First-principles data

1. cubic Si(100) covered by tetragonal BaSrTi2O6(100) [perovskite (110)], lattice match 4: r2SCAN+rVV10 interfacial work of separation 1.97 J/m^2, shortest interfacial contact distance 1.67 Å, interfacial dipole shift -1.20 eV
2. rhombohedral Ga2O3(01-12)/monoclinic HfZrO4(001) [ferroelectric hafnia (100)] heterointerface: r2SCAN+rVV10 with HSE06 band edges VBO (Ga2O3 relative to HfZrO4) 0.390 eV, CBO (Ga2O3 relative to HfZrO4) -0.696 eV